Computed values

r2SCAN+rVV10 predicts that amorphous 50Ga2O3·50Ta2O5 (remark: a learned potential made the glass) has a ρ of 6.558 g/cm^3, a Young's modulus of 93.5 GPa, an avg. CN of cations of 5.06, an average bond distance of 1.929 angstrom and an energy of formation ΔEf of -2.58 eV/atom.